Within rev-vdW-DF2//r2SCAN+rVV10, the reaction Ru(tmm)(CO)3 → Ru(tmm)(CO)2* + CO (Ru(tmm)(CO)3 = tricarbonyl(trimethylenemethane)ruthenium) at a full inhibitor layer of butylphosphonic acid (bound by BuPO3H2 + OH* → PC4H10O3* + H2O; 1.4 per nm²), less one molecule per cell, on amorphous WO₃ with 4.1 OH/nm² (model of the native oxide on W) (1.46 nm² cell) (remark: not checked against measurements; one patch of a glass that a learned potential made) is found to have a reaction energy (from the separated reactants to the adsorbed products) of 0.76 eV and a reaction energy (from the separated reactants to the separated products) of 1.03 eV.
Within PW6B95-D3(BJ)//ωB97X-D3(BJ), TiF₄ + SiH₃N(CH₃)₂ → Ti(N(CH₃)₂)F₃ + SiH₃F (ligand exchange, gas phase) (remark: not checked against measurements) is found to have an activation enthalpy at 298 K (from separated reactants, singlet path) of -1.6 kJ/mol.
A surface Mo atom (bonded to 10 Mo, and to O of the adsorbate; 0.1 Å above the adsorbate-free surface's top heavy atom; one of 2 alike) beside intact adsorbed MeSO3H on clean (110) surface of molybdenum (coverage 0.89 per nm²) was studied in r2SCAN ΔSCF on r2SCAN+rVV10 geometries (remark: its lab check passed, but had no case like this; at best metastable, as a reacted form is lower), where its core-level Mo 3d5/2 binding energy (from the Fermi level, calibrated to one measured line) equals 227.81 eV, its core-level Mo 3d5/2 binding-energy shift (relative to the substrate's own line) equals -0.09 eV, its initial-state part of the Mo 3d5/2 shift (relative to the substrate's own line) equals 0.06 eV and its final-state (screening) part of the Mo 3d5/2 shift (relative to the substrate's own line) equals -0.15 eV.
Within r2SCAN meta-GGA, W at the Σ3 (111)[1-10] symmetric tilt grain boundary in fcc Rh (most stable site, one solute atom per 0.75 nm²) is found to have a shortest W-Rh distance from the solute of 2.66 Å, a Bader charge of the W solute of 1.18 e and a Voronoi volume of the W solute of 13.5 Å³.
Within RPBE//rev-vdW-DF2, the reaction HCN* → CH* + N* on Al/Ni-terminated NiAl(110) (remark: not checked against measurements) is found to have a reaction energy (each species adsorbed separately) of -0.03 eV.
An O atom (bonded to 1 Ga and 3 Zn; 3.10 Å from the defect) at an O vacancy (charge +2; the missing O was bonded to 1 In, 1 Ga and 1 Zn; nearest metals Zn at 2.4 Å, In at 2.5 Å, Ga at 2.7 Å, Zn at 3.0 Å and In at 3.2 Å) in amorphous InGaZnO₄ with a low mass density of 5.53 g cm⁻³ was studied in r2SCAN meta-GGA (remark: such values missed their lab check; a learned potential made the glass), where its quadrupole coupling C_Q of ¹⁷O equals -2.41 MHz and its field-gradient asymmetry η equals 0.11.
Germanium replacing cerium in cubic CeO2 was studied in r2SCAN meta-GGA, where its Bader charge of the Ge atom (defect charge +4) equals 2.46 e, its Bader charge of the Ge atom (defect charge +3) equals 2.47 e, its Bader charge of the Ge atom (defect charge +2) equals 2.47 e and its Bader charge of the Ge atom (defect charge 0) equals 2.42 e.
the isolated neutral Cr–Mo diatomic system (lowest electronic state found, head-on collision, by centre-of-mass energy) was studied in scalar-relativistic r2SCAN (remark: not checked against measurements), where its distance of closest approach (at 1000 eV) equals 0.589 Å and its distance of closest approach (at 3000 eV) equals 0.4077 Å.
the reaction CH3NCH* → CH2NCH* + H* on Ni/Si-terminated NiSi(010) (axes b < a < c) was studied in r2SCAN+rVV10//rev-vdW-DF2 (remark: not checked against measurements), where its reaction energy (each species adsorbed separately) equals -0.08 eV.
An O atom (bonded to 2 In, 1 Ga and 1 Zn; 2.77 Å from the defect) at an O vacancy (charge 0; the missing O was bonded to 2 In and 1 Zn; nearest metals In at 1.6 Å, In at 2.3 Å, Ga at 2.8 Å, Zn at 2.9 Å and Ga at 3.4 Å) in a-In–Ga–Zn–O with cation ratio In:Ga:Zn = 3:2:1 was studied in r2SCAN meta-GGA (remark: not checked against measurements; a learned potential made the glass; with the core hole its sign may differ), where its initial-state O 1s binding-energy shift (relative to its element's mean in the defect-free film) equals 0.82 eV and its initial-state O 1s binding-energy shift (relative to the same atom without the defect) equals -0.15 eV.
One Ne atom in a-SiOCN containing 11 at.% H (Si₄₀O₄₀N₁₈C₁₀H₁₄ cell) was studied in rev-vdW-DF2 on r2SCAN+rVV10 geometries (remark: not checked against measurements; the glass is a bond-switching model; in some cells the top is approximate, as no saddle converged), where its barrier to permeation (highest point of the easiest path through the glass, relative to the free gas, median over 5 cells) equals 0.43 eV and its barrier to diffusion (highest point of the easiest path through the glass, relative to the lowest site, median over 5 cells) equals 0.54 eV.
Within r2SCAN meta-GGA, InAs (F-43m) with C on 6.25% of the As sites (1.1×10²¹ cm⁻³) (periodic array of neutral dopants, at the undoped r2SCAN+rVV10 lattice, no spin-orbit coupling) (remark: not checked against measurements) is found to have a Fermi level below the valence band edge (undoped host with as many holes in rigid bands) of 0.282 eV and a density of states at the Fermi level (undoped host with as many holes in rigid bands) of 6.3e+21 per eV per cm³.
the gas-phase reaction PH2Me → PH + CH4 was studied in CCSD(T)//PBE0-D3(BJ) (remark: not checked against measurements; the products need a change of spin), where its activation enthalpy at 298 K (one step) equals 259.2 kJ/mol.
Within r2SCAN on r2SCAN+rVV10 geometries, a Mo atom (in MoO2; bonded to 2 O, and to 3 O of the surface) of the adsorbed product of the step MoO2Cl* → MoO2* + Cl* (earlier: MoO2Cl2 dissociates at its bond to Cl) on bare wurtzite ZnO(101̄0) surface (coverage 0.75 per nm²) (remark: the product may have lower forms) is found to have a Bader charge of Mo (ground state) of 2.64 e.
Ge substituting for one Al atom at a depth of 2.2 Å in Al/Rh-terminated RhAl(110) was studied in RPBE on rescaled rev-vdW-DF2 geometries (remark: the same calculation in rev-vdW-DF2 missed its lab check on pure metals), where its substitution energy (Ge taken from solid Ge, Al returned to solid Al) equals 1.32 eV and its segregation energy (from the like site 4.3 Å deep, negative if this site is favored) equals -0.25 eV.
Within HSE06-D3(BJ)//r2SCAN+rVV10, the etch step (*Si)2(*SiH)SiH + H2O(g) + NH3(g) → (*Si)2(*SiH)Si(OH) + H2(g) + NH3(g) (H2O replacing H, with NH3 as the proton's relay) on Si(100)-(2×1), with one H on each dimer atom (1.18 nm² cell) (remark: not checked against measurements) is found to have a co-adsorption energy of both molecules before reaction (negative if bound) of -0.66 eV, a reaction energy (from the separated reactants to the separated products) of -0.46 eV, a reaction energy (from the separated reactants to the adsorbed products, before desorption) of -0.88 eV and a desorption energy of both gaseous products of 0.42 eV.
tetragonal-phase (P4mm) BaTiO₃(001) with IrO₂-terminated SrIrO₃(001) top and bottom contacts shorted together (17 cation planes thick, ending in BaO, cubic perovskite SrIrO3 strained to fit the film, abrupt single-domain model) was studied in TASK on r2SCAN+rVV10 geometries (remark: the same calculation in r2SCAN+rVV10 missed its lab check; a band edge is near the Fermi level in r2SCAN+rVV10, so carriers may spill into the film; includes any change in the interface's bonding), where its change in the electron barrier on polarization switching (pointing away from the electrode minus toward it) equals 0.89 eV.
Within HSE06 on r2SCAN+rVV10 geometries, polar orthorhombic HfO₂ doped with 25% Zr (cation-site basis), dopant-ordered by filling adjacent cation planes perpendicular to the Pca2_1 c axis in turn (stress-free, Hf24Zr8O64 cell, uniform polarization reversal through the tetragonal structure) (remark: not checked against measurements) is found to have a switching barrier of 70.1 meV per formula unit.
Within rev-vdW-DF2, a parallel bilayer of BN sliding from Ab Bc to Ab Ca stacking (under a vertical pressure of 0.5 GPa, sites lettered from the bottom, anions in capitals) (remark: not checked against measurements; sensitive to the choice of valence shells) is found to have an energy of a shear domain wall (Frenkel-Kontorova model) of 0.755 eV/nm, an energy of a tensile domain wall (Frenkel-Kontorova model) of 1.210 eV/nm and a width of a tensile domain wall (Frenkel-Kontorova model) of 10.35 nm.
CH₃CNCH₃(ads) → CH₃NCCH₂(ads) + H(ads) on Si-terminated IrSi(011) (axes b < a < c) was studied in harmonic transition-state theory on RPBE//rev-vdW-DF2, where its log10 of the forward rate constant in s⁻¹ (200 °C) equals -0.3, its log10 of the forward rate constant in s⁻¹ (300 °C) equals 1.9, its log10 of the forward rate constant in s⁻¹ (400 °C) equals 3.5 and its log10 of the backward rate constant in s⁻¹ (300 °C, per site at unit coverages) equals 5.5.
Within LAK + Boltzmann transport with a constant mean free path, CsCu₄Se₃ (P4/mmm) (r2SCAN structure) (remark: not checked against measurements) is found to have a transverse orbital magnetoresistance Δρ/ρ (averaged over three axes, with field times mean free path at 100 T nm) of 0.96 %, a transverse orbital magnetoresistance Δρ/ρ (averaged over three axes, with field times mean free path at 1000 T nm) of 29 %, a longitudinal orbital magnetoresistance Δρ/ρ (averaged over three axes, with field times mean free path at 100 T nm) of 0.20 % and a longitudinal orbital magnetoresistance Δρ/ρ (averaged over three axes, with field times mean free path at 1000 T nm) of 2.9 %.
Within r2SCAN+rVV10//rev-vdW-DF2, the loss of one H atom from adsorbed HN(CH₃)₂ to the W(110) surface, leaving N(CH₃)₂* and H* (remark: not checked against measurements) is found to have a reaction energy (each species adsorbed separately) of -0.87 eV.
HfBi₂ (Pnnm) (r2SCAN structure, axes c < a < b) was studied in DFT (PBEsol) (remark: without dispersion, so weakly bound layers or chains may lie too far apart), where its ballistic conductance per area (across the (111) plane) equals 0.122 ×10¹⁵ S/m².
Within ωB97M-V//ωB97X-D3(BJ), the gas-phase dissociative ionization e⁻ + nPrCOOH → CH3CH2CH2CO2⁺ (as loosely held pieces) + H + 2 e⁻ (parent molecule: butyric acid) is found to have a thermochemical threshold energy at 0 K of 10.86 eV.
Within HISS, a near-interface trivalent carbon defect (C in place of a top-layer Si, bound to three C) in model 4 of the polar-face SiO₂/4H-SiC stack (0.9 Å into the 4H-SiC from interface 1, the Si face, (0001), of 4H-SiC against SiO2, total charge 0, reaction: among the atoms of C• + NH3, a step that breaks Si-N and forms C-N) (remark: one path at one site in one model; not checked against measurements) is found to have an energy of the initial state relative to the neutral dangling bond alone and NH3 in the gas of 0.40 eV.
Within optB88-vdW//rev-vdW-DF2, the reaction (EtCp)* → cyclo[C(CHCH3)CHCHCHCH]* + H* on Al/Co-terminated CoAl(110) (remark: not checked against measurements) is found to have a reaction energy (each species adsorbed separately) of -0.36 eV.
Within LC-ωPBE-D3(BJ)/SMD//B3LYP-D4 with no outer waters and a literature proton hydration energy, the acid ionization [MoF(OH)₃(H₂O)₂](aq) ⇌ H⁺(aq) + [MoF(OH)₄(H₂O)]⁻(aq) (remark: the same calculation in ωB97M-V/SMD missed its lab check; the method's mean absolute error on like measurements is 4.1 log units) is found to have a pKa at 25 °C of 8.6.
the reaction cyclo[C(CH2CH3)CH2CH2CH2CH2]* → cyclo[C(CH2CH3)CH2CH2CH2CH]* + H* on Al-terminated RuAl(100) was studied in harmonic transition-state theory on optB88-vdW//rev-vdW-DF2 (remark: the same calculation in rev-vdW-DF2 missed its lab check on barriers), where its log10 of the forward rate constant in s⁻¹ (200 °C) equals 3.1, its log10 of the forward rate constant in s⁻¹ (300 °C) equals 4.9, its log10 of the forward rate constant in s⁻¹ (400 °C) equals 6.2 and its log10 of the backward rate constant in s⁻¹ (300 °C, per site at unit coverages) equals 4.8.
Within RPBE on rescaled r2SCAN geometries, interstitial H in TiSi2 (Cmcm) (another low site, H next to 2 Si and 2 Ti, 1.56 Å from the nearest ideal Si site) (remark: not checked against measurements) is found to have a relative energy (above r2SCAN's most stable site, which has H next to 2 Si and 2 Ti; without zero-point energy) of 0.06 eV.
Within transition-state theory on r2SCAN+rVV10, the reaction H(g) + Cl* → HCl(g) (abstraction by a radical) at a surface Si atom on Si(001)-2x1:Cl containing one Ge atom in the subsurface position right below the reaction site (2.36 nm² cell) (remark: this method missed its lab check on barriers) is found to have a log10 of the rate of crossing the barrier in s⁻¹ (from the gas at 1 Torr, per free site, 400 °C) of 4.4, a log10 of the rate of crossing the barrier in s⁻¹ (from the gas at 1 Torr, per free site, 600 °C) of 4.8, a log10 of the rate of crossing the barrier in s⁻¹ (from the gas at 1 Torr, per free site, 800 °C) of 5.0 and a log10 of the rate of crossing the barrier in s⁻¹ (from the gas at 1 Torr, per free site, 1000 °C) of 5.2.
the reaction IrCp(CO)2(g) + 5/6 O3(g) → Ir(s) + 5/6 CpH(g) + 17/6 CO(g) + 5/6 O2(g) was studied in rev-vdW-DF2 (remark: this method missed its lab check, putting depositions too far uphill), where its electronic reaction energy equals -0.65 eV, its reaction free energy with each gas at 1 bar (200 °C) equals -2.71 eV, its reaction free energy with each gas at 1 bar (300 °C) equals -3.10 eV and its reaction free energy with each gas at 1 bar (400 °C) equals -3.49 eV.
Within ωB97X-D3(BJ), the gas-phase ligand exchange Cu(Me-amd) + Al(CH3)3 → Cu(CH3) + Al(Me-amd)(CH3)2 (Me-amd: N,N'-dimethylacetamidinate) is found to have a transition-state entropy at 298 K and 1 bar (relative to the separated reactants, singlet path, step 2 of 2) of -192.6 J/(mol K) and a zero-point contribution to the transition-state enthalpy (relative to the separated reactants, singlet path, step 2 of 2) of 9.1 kJ/mol.